| crystal | method | remark | segregation energy from the energetically most favorable site in bulk copper (negative if exothermic) [eV] |
|---|---|---|---|
| Al diffusion along the Σ5 (001) twist grain boundary in fcc Cu | DFT (PBEsol) | the same calculation in r2SCAN missed its lab check; may depend on the cell's width | -0.13 |